Calculated properties

formula & space group & case & method & remark & result \\
\hline
gas-phase reaction Al(CH3CH(CH3)O)(CH3)2 + cyclo[OSiH2OSiH2OSiH2OSiH2] → Al(OSiH2OSiH2OSiH2OSiH2OCH(CH3)2)(CH3)2 & - & second reactant: a molecular model of a siloxane ring of four Si; surface modeled: silica & ωB97X-D3(BJ) & - & singlet TS entropy with respect to the isolated reactants (step 2 of 2, 298 K, 1 bar) -239.6 J/(mol K); ZPE(TS) − ΣZPE(separated reactants) for step 2 of 2 on the singlet path 9.2 kJ mol⁻¹ \\
a-SiO₂ (4.1 OH/nm²) & - & band of the umbrella of CH3 bonded to Si (2 modes per cell) at the reacting site after the step O-H* + SiMe3(NMe2) → O-SiMe2(NMe2)* + CH4, slab model with a cell area of 1.5 nm² & GGA-PBEsol & such values missed their lab check in r2SCAN+rVV10; one small patch, and a learned potential made the glass; the product may have lower forms & intensity-weighted centroid of the harmonic frequencies 1227 cm^-1 \\
porous OSG (SiCOH) network of composition Si₂₇C₁₈O₄₅H₅₄ with three Si atoms for every two methyl groups & - & reaction Si-O + HBr → Si-Br + H-O of one molecule with one Si-O bond, single site chosen for a low-energy transition state: bond length 1.64 Å, Si under attack with 3 O and 1 C neighbors, departing O with 2 Si neighbors and a bond angle of 128° & rev-vdW-DF2 on r²SCAN+rVV10 geometries & not checked against measurements; the glass is a bond-switching model & energy of the pre-reaction complex relative to the gas-phase molecule and the bare glass -0.28 eV \\
RuCp2 adsorbed on hydroxylated anatase TiO2(001), with 4.7 terminal OH per nm² & - & molecular adsorption, coverage 0.78 nm⁻² & r²SCAN+rVV10 & the real surface's reconstruction is left out & net charge of the adsorbed species by Bader partitioning 0.10 e; adsorption-induced vacuum level shift -0.54 eV \\
gaseous RuF3 & - & name: ruthenium trifluoride & ωB97X-D3(BJ) & - & shortest centre–ligand Ru–F bond distance 1.843 Å; longest centre–ligand distance r_max(Ru–F) 1.856 Å; F-Ru-F bond angle (min.) 99 deg; maximum bond angle θ(F-Ru-F) 162 deg \\
a-InGaZnO (In:Ga:Zn = 2:3:1) & - & In atom (bonded to 6 O; 2.54 Å from the defect) at interstitial H (charge -1; as a hydroxyl; nearest metals Ga at 2.5 Å, In at 2.5 Å, Ga at 2.6 Å, Ga at 3.0 Å and Ga at 3.0 Å) & LAK on r²SCAN geometries & such values missed their lab check, which had only other elements; a learned potential made the glass; it may ionize in a larger cell; metals trap two of the electrons, and in HSE06 such forms are almost never as stable as charge +1 & quadrupole coupling constant C_Q of ¹¹⁵In 226 MHz \\
clean (110) facet of Mo & - & reaction MoCl5 → MoCl4* + Cl* at a full inhibitor layer of butanethiol (bound by BuSH → C4H9S* + ½ H2; 5.9 per nm²), 10 Pa gas pressure, 1.54 nm² cell & transition-state theory on rev-vdW-DF2//r²SCAN+rVV10 & not checked against measurements; each molecule is taken to wait as the bound ion; from a constrained structure, not a true saddle; its electronic state is in doubt; the adsorbed precursor is ionized, so this holds only at about one per cell; the inhibitors move aside, over an unknown barrier; the product can fall back, so it assumes a further step that takes 1 s; the top may be a constrained point on the way into the layer; with estimated vibrations & log10 of the site-normalised net rate (s⁻¹) at 250 °C, parallel reactions not considered -9.4; log10 of the site-normalised net rate (s⁻¹) at 400 °C, parallel reactions not considered -7.5; log10 of the site-normalised net rate (s⁻¹) at 550 °C, parallel reactions not considered -7.7 \\
HCl adsorbed on Si(110)-(1×1)-H with monolayer H termination of the top Si atoms & - & molecular adsorption, coverage 0.80 nm⁻² & CCSD(T)-corrected RPA+rSE//r²SCAN+rVV10 & not checked against measurements & E_ads (negative for stable adsorption) -0.12 eV \\
gas-phase dissociative electron attachment e⁻ + MoCl3(NMe2) → MoCl2(NMe2)⁻ + Cl & - & - & r²SCAN-D4//ωB97X-D3(BJ) & not checked against measurements & thermochemical threshold E_th(0 K) 2.41 eV \\
chlorine occupying one sulfur site in a single layer of 2H-MoS₂ in vacuum with both in-plane lattice constants reduced by 2% & - & - & dielectric-dependent range-separated hybrid r²SCAN & such values missed their lab check & ε(1+/0) − E_v 1.70 eV; E_c − ε(1+/0) 1.31 eV; CTL (+1/0) w.r.t. vacuum -4.87 eV; ε(0/1-) − E_v 2.63 eV; E_c − ε(0/1-) 0.38 eV; CTL (0/-1) w.r.t. vacuum -3.95 eV \\
amorphous InGaZnO4 & - & O atom (bonded to 1 In and 2 Zn; to 1 In and 3 Zn without the defect; 1.77 Å from the defect) at an O vacancy holding two H (charge +2; as one H on metal and a hydroxyl; the missing O was bonded to 3 In and 1 Ga; nearest metals In at 2.1 Å, In at 2.2 Å, Ga at 2.3 Å, In at 2.4 Å and Ga at 3.4 Å) & r²SCAN & such values missed their lab check; a learned potential made the glass & C_Q(¹⁷O) 3.89 MHz; η_Q 0.37 \\
a-Al₂O₃ (7.2 F/nm²) & - & surface F atom (bonded to Al; accepting an H bond from S; 0.3 Å above the adsorbate-free surface's top heavy atom) beside intact adsorbed H2S, 0.90 nm⁻² coverage & r²SCAN ΔSCF on r²SCAN+rVV10 geometries & its lab check passed, but had no case like this; one small patch, and a learned potential made the glass; the surface is metastable, as it has a lower form; a bond of the surface opens & F 1s core ionization energy (relative to the vacuum level of the surface with no adsorbate, calibrated using one experimental peak) 691.37 eV \\
gaseous ReBr3 & - & name: rhenium tribromide & binary-encounter-Bethe (BEB) theory on Hartree-Fock orbitals with an ωB97M-V threshold & not checked against measurements; Hartree-Fock's electronic state may differ from DFT's & σ_max (total electron-impact ionization) 15.9 Å²; incident electron energy at maximum ionization cross section 65 eV \\
O-terminated TiN(111) (1 ML of O on the sites of the next N layer, with H on one third of the O atoms) & - & C atom (in C4HF5, which has no bond to the surface; bonded to 2 C and F) of reacted hexafluorobutadiene (split into C4HF5 (with H from the slab, with no bond to the surface) and HF (with H from the slab, with no bond to the surface)), 1.08 nm⁻² coverage & r²SCAN ΔSCF on r²SCAN+rVV10 geometries & its lab check passed, but had no case like this; an idealized termination; other products may be lower; a charge-transfer final state, so the main line may lie higher & C 1s core-level binding energy relative to E_F (calibrated against one experimental peak) 287.36 eV \\
AlH(CH₃)₂Cl* + TiCl₃* -> Ti(CH₃)Cl₃* + AlH(CH₃)Cl* on γ-TiAl(110) with Al termination & - & - & harmonic transition-state theory on RPBE//rev-vdW-DF2 & - & log10 of the backward rate constant in site⁻¹ s⁻¹ at 300 °C and unit coverages 1.2 \\
F loss from adsorbed Mo(NH)F to give Mo(NH)* and F* on β-Mo₂N(001) with Mo/N termination & - & - & harmonic transition-state theory on optB88-vdW//rev-vdW-DF2 & the same calculation in rev-vdW-DF2 missed its lab check on barriers & log10 k_f(200 °C) in s⁻¹ 0.0; log10 k_f(300 °C) in s⁻¹ 2.2; log10 k_f(400 °C) in s⁻¹ 3.8 \\
wurtzite AlN & P63mc & P on Al's site, charge -1, spin 1/2, about Cs symmetry & HSE & this charge is never the stable one & total net spin on aluminum atoms 0.14 electrons; total net spin on nitrogen atoms 0.36 electrons; total net spin on phosphorus atoms 0.50 electrons \\
AlMe3 adsorbed on bare Si0.5Ge0.5(100), with buckled dimers (p(2×2)) & - & coverage 0.82 per nm², reacted: split into AlC2H6 (on Ge and Si) and CH3 (on Si), 1 Al-C bond opened & RPBE-D3//r²SCAN+rVV10 & the same calculation in r2SCAN+rVV10 missed its lab check; one random arrangement of the alloy & reactive adsorption energy (against half a free Al2Me6 molecule) -1.36 eV \\
TS2 (Zr–O bond cleavage, ZrO₂ model cluster Zr(OH)₂F-OZr(OH)₃, aqueous F⁻ etchant) & - & 3 further explicit waters, etchant at 1 mol/L, a path on which the metal first binds the new group; at this point: Zr-O breaks & B3LYP-D4/C-PCM & - & zirconium–oxygen separation along the bond to the leaving group 3.286 Å; abs(ν_imag) 54 cm^-1 \\
initially bare RuAl(110), after adsorbing 23.9 O per nm² & - & 1.00 nm² cell & r²SCAN+rVV10 & a rebuilt layer, which a real surface needn't reach; r2SCAN+rVV10's magnetism here may be an artefact & N_broken (back bonds, per cell) 96 \\
amorphous Ga-Zn oxide (Ga:Zn = 1:5) & - & O atom (bonded to 4 Zn; 3.80 Å from the defect) at interstitial H (charge +1; as a hydroxyl; nearest metals Zn at 2.3 Å, Zn at 2.4 Å, Zn at 2.5 Å, Zn at 2.7 Å and Zn at 2.7 Å) & r²SCAN & not checked against measurements; a learned potential made the glass; includes a lasting rearrangement of the glass; without the cell's charged background, about 0.2 eV higher per unit of positive charge; with the core hole its sign may differ & initial-state O 1s core-level binding energy shift relative to the O average in the defect-free film -0.43 eV; initial-state contribution to the O 1s binding energy shift, referenced to the same atom with no defect present -0.10 eV \\
(111) surface of iridium with 25% of its fcc hollows occupied by oxygen in a 2×2 superstructure & - & C atom (in C4H12NSi; bonded to 3 H and N; one of 2 alike) of reacted SiMe3(NMe2) (split into C4H12NSi (on Ir and O) and CH3 (on O)), 0.98 nm⁻² coverage & PBEsol ΔSCF on r²SCAN+rVV10 geometries & its lab check passed, but had no case like this; other products may be lower & C 1s core-level binding energy relative to E_F (calibrated against one experimental peak) 285.17 eV \\
the gas-phase ion-pair formation e⁻ + Hf(OMe)4(AsH3) → Hf(OMe)3(AsH3)⁺ + OCH3⁻ + e⁻ & - & - & r²SCAN-D4//ωB97X-D3(BJ) & not checked against measurements & thermochemical threshold E_th(0 K) 8.02 eV \\
MgI⁺ + NH₂ + 2e⁻ channel in electron ionization of gas-phase MgI(NH₂) & - & - & B2GP-PLYP-D3(BJ)//ωB97X-D3(BJ) & not checked against measurements & thermochemical threshold E_th(0 K) 10.88 eV \\
β-silicon nitride & - & V_Si-V_N associate, most stable configuration of each charge state & r²SCAN & not checked against measurements & ε(1-/3-) − E_v 1.66 eV; pressure coefficient of ε(-1/-3) − E_V 20 meV/GPa; pressure coefficient of E_C − ε(-1/-3) -5 meV/GPa \\
benzaldehyde adsorbed on hydroxylated monoclinic HfO2(-111), with 2.3 terminal OH and 2.3 bridging OH per nm² & - & molecular adsorption, coverage 0.76 nm⁻² & HSE06-D3//r²SCAN+rVV10 & not checked against measurements & E_ads (negative for stable adsorption) -1.48 eV \\
ligand redistribution RhH(CO)₄(g) + AlCl₃(g) → RhCl(CO)₄(g) + AlHCl₂(g) & - & - & collision-limit rate theory on ωB97M-V//ωB97X-D3(BJ) & not checked against measurements; no saddle was found, and the real rate may be far lower & decadic logarithm of an upper limit on the reaction rate constant in cm³ per molecule per second at 100 °C in the high-pressure limit -28.4; decadic logarithm of an upper limit on the reaction rate constant in cm³ per molecule per second at 200 °C in the high-pressure limit -24.2; decadic logarithm of an upper limit on the reaction rate constant in cm³ per molecule per second at 300 °C in the high-pressure limit -21.5; decadic logarithm of an upper limit on the reaction rate constant in cm³ per molecule per second at 400 °C in the high-pressure limit -19.6 \\
COOH(a) → CO₂(a) + H(a) on the Ni(111) facet & - & - & harmonic transition-state theory on RPBE//rev-vdW-DF2 & - & log10 k_f(200 °C) in s⁻¹ 4.8; log10 k_f(300 °C) in s⁻¹ 6.3; log10 k_f(400 °C) in s⁻¹ 7.4; log10 of the backward rate constant in site⁻¹ s⁻¹ at 300 °C and unit coverages -1.7 \\
AlMe3 adsorbed on bare monoclinic WO3(001) & - & molecular adsorption, coverage 0.92 nm⁻² & rev-vdW-DF2//r²SCAN+rVV10 & not checked against measurements; the gap nearly closes, so it's sensitive to the cell and method; at best metastable, as a reacted form is lower in r2SCAN+rVV10 & E(adsorbate/surface) − E(surface) − ½E(Al2Me6) -0.58 eV \\
CuAu-I Ga₀.₅Al₀.₅As & - & Bi_Ga defect, ordered alloy & r²SCAN with HSE06 band edges & such peaks were too low in GaN & PL band maximum ħω_max for radiative capture of a CBM electron in charge state +1 0.88 eV \\
gas-phase silyl group transfer between AlH(CH₃)₂ and SiH₂Cl₂ producing AlH(SiHCl₂)(CH₃) and CH₄ & - & - & transition-state theory with Eckart tunneling on PW6B95-D3(BJ)//ωB97X-D3(BJ) & not checked against measurements & common logarithm of the high-pressure limiting rate coefficient in cm³ molecule⁻¹ s⁻¹ at 100 °C -30.4; common logarithm of the high-pressure limiting rate coefficient in cm³ molecule⁻¹ s⁻¹ at 200 °C -27.1; common logarithm of the high-pressure limiting rate coefficient in cm³ molecule⁻¹ s⁻¹ at 300 °C -24.9; common logarithm of the high-pressure limiting rate coefficient in cm³ molecule⁻¹ s⁻¹ at 400 °C -23.3 \\
gaseous In(tBu)3 & - & name: tris(tert-butyl)indium & binary-encounter-Bethe (BEB) theory on Hartree-Fock orbitals with an ωB97M-V threshold & not checked against measurements & σ_ion (total, electron impact, 8 eV) 0.198 Å²; σ_ion (total, electron impact, 10 eV) 1.19 Å²; σ_ion (total, electron impact, 12 eV) 2.11 Å²; σ_ion (total, electron impact, 15 eV) 5.04 Å²; σ_ion (total, electron impact, 20 eV) 12.9 Å²; σ_ion (total, electron impact, 30 eV) 24.6 Å² \\